DFT results

PBE+U predicts that Ba2YFe3O8 (P4/mmm, tetragonal) has an E_form of -2.6 eV/atom.

revPBE+D3(BJ) predicts that AgAlSeTe (Cc) (-3.6% biaxial strain in the (001) plane) has a theoretical lowest direct bandgap of 1.167 eV.